Computed values

greenockite (CdS), Rh(Cd) center by r2SCAN+rVV10 with HSE06 band edges (remark: less sure for a partly filled d or f shell) → transition level ε(+/0) measured from the VBM 0.66 eV, donor ionization energy (+/0) 1.57 eV
α-cristobalite SiO2(101) slab bearing 4.9 single silanols (≡Si-OH) per square nanometer of surface, band of the O-H stretch of weakly hydrogen-bonded OH bonded to Si (the lower in wavenumber of 2 such; one mode per cell) at the reacting site before the step O-HfBr3* + H → O-HfBr2* + HBr (earlier: HfBr4 binds at O-H and loses Br as HBr), simulation cell of 1.6 nm² by r2SCAN+rVV10 (remark: not checked against measurements) → absolute IR intensity A per cell (E-field perpendicular to the surface) 110 km/mol
O vacancy near the interface of nitrided SiO2 on 4H-SiC(11-20), site in the amorphous SiO2 film, 5.3 Å off interface 1, CN = 2 (Si) by HISS (remark: one site in one model; shallow levels aren't counted) → charge state of lowest formation energy for E_F from E_v to E_c of 4H-SiC 0.00 e
monoclinic HfO2, Al(Hf)–Ta(Hf) complex, charge +1, spin 1/2, about C1 symmetry, nucleus: Hf with 7 O at 2.03 to 2.28 Å, 2.28 Å from the atom with the most spin by PBEsol on HSE06 geometries (remark: a lower, rearranged state exists; the isotropic part lacks core polarization) → isotropic component of the ¹⁷⁷Hf hyperfine tensor -12.6 MHz, axial part (A∥ − A_iso)/2 of the ¹⁷⁷Hf hyperfine tensor -0.49 MHz
amorphous gallium-zinc oxide (1:5 Ga:Zn), Zn atom (bonded to 4 O; 2.52 Å from the defect) at an O vacancy holding two H (charge +2; as one H on metal and a hydroxyl; the missing O was bonded to 1 Ga and 3 Zn; nearest metals Ga at 1.8 Å, Zn at 1.9 Å, Zn at 2.5 Å, Ga at 3.2 Å and Zn at 3.2 Å) by r2SCAN (remark: such values missed their lab check; a learned potential made the glass) → C_Q (e²qQ/h) of ⁶⁷Zn 27.9 MHz, EFG tensor asymmetry 0.82
H2/Ir(100) by r2SCAN+rVV10//rev-vdW-DF2 (remark: the same calculation in rev-vdW-DF2 missed its lab check; some starts fell apart, so it may be short-lived) → energy of adsorption (negative = exothermic) -0.07 eV
antiparallel bilayer of Bi2Te3 sliding from AbCaB CbAcB to AbCaB AcBaC stacking, stacking written from the bottom layer up, anion sites capitalized by optB86b-vdW (remark: the same calculation in r2SCAN+rVV10 missed its lab check; sensitive to the choice of valence shells) → FK-model width of a shear domain boundary 3.05 nm
RuCp2 adsorbed on bare TaC(100), coverage 0.78 per nm², intact by r2SCAN+rVV10 (remark: partly dissociated, with a bond stretched by over 18%) → d_min(Ru_ads-Ta_surf) 2.77 Å, d_min(C_ads-Ta_surf) 2.44 Å, d_min(Ru_ads-C_surf) 2.02 Å, d_min(H_ads-Ta_surf) 1.97 Å, largest Ru-C bond length change upon adsorption 1.834 Å, largest C-C bond length change upon adsorption -0.073 Å